DFT results

TaN (11-20) (P-6m2)/SiO<sub>2</sub> (101) (I-42d) junction; r2SCAN+rVV10; shortest distance across 1.73 Å
hexagonal Si<sub>3</sub>N<sub>4</sub> (11-20)/tetragonal CdGeAs<sub>2</sub> (101) junction; r2SCAN+rVV10; work of separation 2.16 J/m²; shortest distance across 1.87 Å; interface dipole 0.929 eV
antiperovskite Ti<sub>3</sub>AlN (111)/orthorhombic YAlO<sub>3</sub> (110) junction, coincidence cell 2; r2SCAN+rVV10; shortest distance across 1.93 Å; interface dipole 1.35 eV
cubic Ar (100) on rock-salt LiF (100); r2SCAN+rVV10 with HSE06 band edges; valence offset (film less substrate) -1.54 eV; conduction offset (film less substrate) -2.98 eV
cubic ScAl<sub>3</sub> (100)/monoclinic Ba<sub>2</sub>ZnO<sub>3</sub> (001) junction; r2SCAN+rVV10; shortest distance across 1.81 Å; interface dipole 2.46 eV
Fm-3m Au(100) on Pc Ag2ZnSiO4(010); r2SCAN+rVV10; shortest distance across 2.37 Å; interface dipole -0.258 eV
cubic AlAs (110) on cubic BaO (100); r2SCAN+rVV10 with HSE06 band edges; valence offset (film less substrate) 1.59 eV; conduction offset (film less substrate) 0.339 eV
c-BN (100) on monoclinic HfZrO<sub>4</sub> (001) [ferroelectric hafnia (100)]; r2SCAN+rVV10 with HSE06 band edges; valence offset (film less substrate) 1.74 eV; conduction offset (film less substrate) 1.82 eV